Bi2Pd (Pa-3) by rev-vdW-DF2 → near-Fermi-level density of states (DOS, window half-width ≈ 0.4 eV) 0.453 states/eV per atom
AgFeRh4Ga2 (P4/mmm) by GGA-PBEsol → near-Fermi-level density of states (DOS, window half-width ≈ 0.4 eV) 0.618 states/eV per atom, degree of spin polarisation around EF -7.16 %, largest local magnetic moment (spin contribution) 3.205 μ_B